Computed values

SiH₃SiH₂ adsorbed on the Ru(101̄5) surface | rev-vdW-DF2 (remark: an adsorbate has partly split; some starts fell apart, so it may be short-lived) | shortest interfacial Si–Ru bond, adsorbate Si to surface Ru 2.34 Å | shortest interfacial H–Ru bond, adsorbate H to surface Ru 1.70 Å | longest Si–H bond in the adsorbed species 1.81 Å | length of the Si–Si bond in the adsorbed state 2.91 Å